DFT results

Formula & Symmetry & System & Method & Hole eff. mass (directional harmonic avg.) [m_e] \\
\hline
NaAgAu2O2 & Cmme & 2 + 2 superlattice & AM05 & 0.444 \\